1. rhombohedral VMn3O8 (space group No. 166), ε_[11-20] = +1.5%, uniaxial: PBE+D3(BJ) volume 11.0 Å³ per atom
2. trigonal ordered Cd0.875Zn0.125Se (space group No. 156): DFT-PBE volume 29.3 Å³ per atom